When Si(001) + 1 As + 1 P + 4 H (structure 309665) is calculated with PBEsol, the energy relative to the starting structure is 1.14 eV.